surface reaction CH₂CHCHC_ads → CHCHCHC_ads + H_ads on NiSi(010) terminated by both Ni and Si atoms (axis convention b < a < c) by harmonic transition-state theory on rev-vdW-DF2 (remark: this method missed its lab check on barriers) -> log10 of the forward rate constant in s⁻¹ (200 °C) 5.1, log10 of the forward rate constant in s⁻¹ (300 °C) 6.5, log10 of the forward rate constant in s⁻¹ (400 °C) 7.5
amorphous In-Ga mixed oxide with a molar In-to-Ga ratio of 2:1, In atom (bonded to 6 O; 3.49 Å from the defect) at an O vacancy holding one H (charge -1; as H on metal; the missing O was bonded to 4 In; nearest metals In at 2.1 Å, In at 2.2 Å, In at 2.3 Å, In at 2.4 Å and Ga at 2.7 Å) by HSE06 on r2SCAN geometries (remark: such values missed their lab check, which had only other elements; a learned potential made the glass; it may ionize in a larger cell; metals trap two of the electrons, and in HSE06 such forms are almost never as stable as charge +1; the sign means little, as η is near 1) -> quadrupole coupling C_Q of ¹¹⁵In -99 MHz
amorphous InGaZnO_x (In/Ga/Zn molar ratio 1/1/2), O atom (of those within 4 Å) whose 1s level changes most at an O vacancy (charge +2) by LAK ΔSCF on r2SCAN geometries (remark: not checked against measurements; a learned potential made the glass; without the cell's charged background, about 0.2 eV higher per unit of positive charge; some sites aren't minima in HSE06; most sites include a lasting rearrangement of the glass) -> core-level O 1s binding-energy shift (relative to its element's mean in the defect-free film, mean over the 3 sites where it's bonded to 1 In, 1 Ga and 1 Zn) 0.57 eV
fluorinated bixbyite Y₂O₃(111) at 9.3 F/nm², etch step *YF3 + *O + HF(g) + HF(g) → *YF3-F + *O-H + HF(g) (HF splitting its H-F bond over YF3 and O, with a second HF as the proton's relay), 1.94 nm² cell by r2SCAN+rVV10 (remark: not checked against measurements; a better way to the gas may need less; the surface has many forms, and lower ones may exist) -> overall barrier (largest rise from any state to a later one, desorption included) 1.46 eV
amorphous InGaZnO4 (cooled at 3 K/ps), random O atom, defect-free by LAK with a full core hole on r2SCAN geometries (remark: such values missed their lab check; a learned potential made the glass) -> onset of the O K-edge absorption (where the cross-section reaches 0.25 Mb, with 1 eV broadening, calibrated to ZnO's measured peak, mean over 64 sites) 532.14 eV, onset of the O K-edge absorption (where the cross-section reaches 0.25 Mb, with 1 eV broadening, calibrated to ZnO's measured peak, lowest of 64 sites) 530.91 eV, onset of the O K-edge absorption (where the cross-section reaches 0.25 Mb, with 1 eV broadening, calibrated to ZnO's measured peak, highest of 64 sites) 533.47 eV, scatter (1σ) of the onset of the O K-edge absorption (over 64 sites) 0.51 eV, onset of the O K-edge absorption (where the cross-section reaches 0.25 Mb, with 1 eV broadening, calibrated to ZnO's measured peak, mean over the 8 sites where it's bonded to 2 Ga and 1 Zn) 532.60 eV
bilayer of α-In2Se3-type In2Te3 (fourfold side down) in AbBcA CaAbC stacking, sites lettered from the bottom, anions in capitals by LDA (remark: not checked against measurements; rough, as the gap is nearly or fully closed; a layer's own planes slip at some shifts, so it may keep its form only by symmetry) -> valence band maximum relative to the vacuum above -5.624 eV, conduction band minimum relative to the vacuum above -5.599 eV
2H-MoS2 (space group P63/mmc), Rh on Mo's site by HSE06 -> zero phonon line (electron capture at charge 0) 0.68 eV, classical barrier to nonradiative capture (electron capture at charge 0) 0.55 eV, emission peak if radiative (electron capture at charge 0) 0.55 eV
bilayer of WSiGeN4 (N-Ge-N-W-N-Si-N from the bottom) on WSi2N4 in AbBcBbA BaAcAaB stacking, sites lettered from the bottom, anions in capitals, strained to a common lattice by rev-vdW-DF2 with spin-orbit coupling (remark: not checked against measurements) -> calculated band gap 1.21 eV
diffusion of the pair of substitutional S and a vacancy on Al sites in bulk CsCl-type RuAl by r2SCAN (remark: not checked against measurements; the defect's lowest form includes an antisite, and might come apart; not relaxed in its magnetic state) -> migration barrier 3.42 eV
bare Co(0001) surface, surface Co atom (bonded to 9 Co, and to C of the adsorbate; 0.1 Å above the adsorbate-free surface's top heavy atom; one of 3 alike) beside the adsorbed product of the step GaMe3 → GaMe2* + Me*, coverage 1.19 per nm² by RPBE ΔSCF on r2SCAN+rVV10 geometries (remark: its lab check passed, but had no case like this; the product may have lower forms; about the mean of a spin-split line) -> core-level Co 2p3/2 binding-energy shift (relative to the substrate's own line) -0.13 eV
gas-phase protolysis Mo(N(CH3)2)4 + CH3CH(CH3)OH → Mo(CH3CH(CH3)O)(N(CH3)2)3 + HN(CH3)2 by transition-state theory with Eckart tunneling on ωB97M-V//ωB97X-D3(BJ) (remark: this method missed its lab check on rates) -> log10 of the reaction probability per collision (100 °C, high-pressure limit) -8.0, log10 of the reaction probability per collision (200 °C, high-pressure limit) -7.7, log10 of the reaction probability per collision (300 °C, high-pressure limit) -7.5, log10 of the reaction probability per collision (400 °C, high-pressure limit) -7.3
an O vacancy with added H near the interface of monoclinic HfO2(001) on amorphous SiO2, 2.0 Å into the amorphous SiO2 from interface 1 by HSE06 (remark: one site in one model; one charge is only metastable; includes a wider rearrangement of the stack; this method missed its lab check) -> transition level above valence band of monoclinic HfO2 (+1/0) 6.38 eV
β-Ga₂O₃ (space group C2/m, #12), Ti_{Ga}–Ge_{Ga} pair, charge +1, spin 1/2, on the Ga site with 4 O at a mean 1.84 Å and the Ga site with 6 O at a mean 2.00 Å, about C1 symmetry, nucleus: Ga with 6 O at 1.93 to 2.07 Å, 3.05 Å from the atom with the most spin by PBEsol on HSE06 geometries -> quadrupole coupling eQVzz/h of ⁶⁹Ga 7.29 MHz, net spin on the atom (in its Voronoi cell) 0.015 electrons
α-As2Te3 (space group C2/m), interstitial Pd by DD-RSH-CAM (remark: a lower state may be missing; spin-orbit coupling matters here, and is left out; less sure for a partly filled d or f shell; a charge may not be stable; this method missed its lab check) -> transition level above valence band (+1/0) 0.09 eV, transition level below conduction band (+1/0) 0.51 eV
bare AlN(101̄0) surface, surface Al atom (bonded to 3 N, and to C of the adsorbate; level with the adsorbate-free surface's top heavy atom; one of 2 alike) beside adsorbed HfCp(NMe2)3 (with a ligand detached from its metal), coverage 0.59 per nm² by r2SCAN on r2SCAN+rVV10 geometries (remark: partly dissociated, with a bond stretched by over 18%; at best metastable, as a reacted form is lower) -> Bader charge of Al (ground state) 2.37 e, Bader charge of Al (with the core hole, counting its charge) 2.53 e
alpha-GaN, P_{N}–Fe_{Ga} pair, charge -1, Cs symmetry by RPBE at r2SCAN's lattice -> mean distance from P to 3 Ga neighbours (for the defect's P) 2.204 Å
amorphous In-Zn oxide (In:Zn = 2:1), In atom (bonded to 5 O at 2.06 to 2.24 Å), defect-free, quenched sample 4 by HSE06 on r2SCAN geometries (remark: such values missed their lab check, which had only other elements; a learned potential made the glass) -> quadrupole coupling C_Q of ¹¹⁵In 363 MHz
the reaction SiH3Cl* → SiH3* + Cl* on Si-terminated MnP-type RhSi(011) (axes b < a < c) precovered with 4.4 PF3 per nm², 1.58 nm² cell by harmonic transition-state theory on r2SCAN+rVV10//rev-vdW-DF2 (remark: the same calculation in rev-vdW-DF2 missed its lab check on clean surfaces' barriers) -> log10 of the backward rate constant in s⁻¹ (300 °C, per site at unit coverages) -4.8, log10 of the reaction probability per collision from the gas (300 °C, if the layer doesn't block it) -13.3
zinc-blende GaAs (space group F4̄3m, #216), V_{As}–Te_{As} pair, net spin 1 μB at charge +1 and 0 μB at charge 0 by r2SCAN (remark: one charge is never the lowest (negative U); one vibration describes it poorly; from an extrapolated curve; such barriers missed their lab check, and real ones can be far lower) -> classical capture barrier from the configuration-coordinate curves (hole capture at charge 0) 0.05 eV, Marcus capture barrier (hole capture at charge 0) 0.03 eV
reaction Mo((CH3)3CN)2Cl2* → Mo((CH3)3CN)Cl2* + (CH3)3CN* on Mo(110) precovered with 3.4 C2H5 per nm², 1.75 nm² cell by harmonic transition-state theory on rev-vdW-DF2 (remark: this method missed its lab check on clean surfaces' barriers; it may split as it lands; may be too fast, as any rise to the separated fragments isn't counted) -> log10 of the forward rate constant in s⁻¹ (200 °C) 4.3, log10 of the forward rate constant in s⁻¹ (300 °C) 5.7, log10 of the forward rate constant in s⁻¹ (400 °C) 6.6
transfer of one hydrogen atom from CH₃CH₂OH* to the surface, leaving CH₂CH₂OH*, on Ru(0001) initially covered with 1.9 Cp rings/nm², 1.59 nm² cell by r2SCAN+rVV10//rev-vdW-DF2 (remark: the same calculation in rev-vdW-DF2 missed its lab check on clean surfaces' barriers) -> activation barrier from the adsorbed reactant 0.70 eV, reverse activation barrier from the separately adsorbed products 1.05 eV
gas-phase ligand exchange In(CH3)3 + Si(CH3)3(N(CH3)2) → In(N(CH3)2)(CH3)2 + Si(CH3)4 by CCSD(T)//ωB97X-D3(BJ) (remark: not checked against measurements) -> reaction enthalpy at 298 K 6.2 kJ/mol
otherwise clean GaP(110), reaction AsH2* + H* → AsH* + H2(g) (elimination from an adsorbed fragment; the group's H leaves with the other site's H) at two bonded surface atoms (Ga-AsH2 and P-H), 1.25 nm² cell by r2SCAN+rVV10 (remark: its k-points omit Γ, so the gap may be too wide) -> highest occupied level of the slab (before the step, relative to vacuum) -5.77 eV, lowest unoccupied level of the slab (before the step, relative to vacuum) -3.88 eV, highest occupied level of the slab (after the step, with any gaseous product gone, relative to vacuum) -5.65 eV
gas-phase protolysis Co(EtCp)2 + HCOOH → Co(EtCp)(HCOO) + EtCpH, EtCpH: 1-ethylcyclopentadiene by r2SCAN-D4//ωB97X-D3(BJ) (remark: the same calculation in ωB97M-V missed its lab check on activation energies) -> activation enthalpy at 298 K (from separated reactants, quartet path) 66.4 kJ/mol
TiTaN2 (space group I41/amd), Rh migration by the vacancy mechanism, an ordered alloy, on N's site, paired with a vacancy of N by r2SCAN (remark: this method missed its lab check) -> activation energy of diffusion at a fixed vacancy concentration 2.28 eV
rutile SnO₂, point defect Cd_{Sn}, charge +1, spin 3/2, about C1 symmetry, nucleus: Sn with 6 O at 2.01 to 2.11 Å, 2.11 Å from the atom with the most spin, mean of 2 alike by DD-PBE0 on HSE06 geometries -> net spin on the atom (in its Voronoi cell) -0.007 electrons
gas-phase dissociation ScCl2(NHtBu) → ScCl(NHtBu) + Cl by r2SCAN-D4//ωB97X-D3(BJ) (remark: not checked against measurements) -> bond dissociation energy at 0 K 5.36 eV
polar orthorhombic (Pca21) ZrO2 with La on 6.25% of the cation sites and Nb on 6.25% of the cation sites, clamped to the polar phase's (001) plane at -2% biaxial strain, in its own lowest orientation, one quasi-random Zr28La2Nb2O64 cell by HSE06 on r2SCAN+rVV10 geometries (remark: not checked against measurements) -> energy relative to the polar Pca21 film -19.2 meV per formula unit
dissociation of adsorbed cyclo[C(O)CCH₂CHCHCCHCH] into cyclo[C(O)CCHCHCHCCHCH]* and H* on Rh(100) by RPBE//rev-vdW-DF2 -> activation barrier from the adsorbed reactant 0.89 eV
amorphous In-Ga mixed oxide with a molar In-to-Ga ratio of 1:1, O atom (bonded to 1 In and 2 Ga at 1.83 to 2.08 Å), defect-free, quenched sample 6 by HSE06 on r2SCAN geometries (remark: such values missed their lab check; a learned potential made the glass) -> quadrupole coupling C_Q of ¹⁷O 5.79 MHz
substitutional Rh at a site 2.3 Å below the Pt(111) surface by RPBE on rescaled rev-vdW-DF2 geometries (remark: the same calculation in rev-vdW-DF2 missed its lab check on pure metals) -> substitution energy (Rh taken from solid Rh, Pt returned to solid Pt) -0.06 eV, segregation energy (from the like site 4.6 Å deep, negative if this site is favored) 0.00 eV
interstitial H near the interface of nitrided SiO2 on Si(110), 0.5 Å into the amorphous SiO2 from interface 1, bonded to 1 N at charge +1, bonded to 1 Si at charge -1, Fermi level at the VBM of Si, against H2 molecules by r2SCAN (remark: one site in one model; not checked against measurements) -> formation energy (charge +1) -0.07 eV, formation energy (charge -1) 1.89 eV